Computed values

defect complex of an oxygen vacancy and an added hydrogen atom near the a-SiO2/a-InGaZnO4 heterointerface, distance from interface 1 into the amorphous SiO2: 0.3 Å | HSE06 hybrid DFT (remark: one site in one model; a nearby site is lower; a lower state of another sort isn't counted; the passivant doesn't stay bonded at the defect; its depth differs with its charge; not checked against measurements) | Eb(H) referenced to H interstitial 4.1 Å inside a-SiO2, bound > 0, EF = EV of a-InGaZnO4 0.44 eV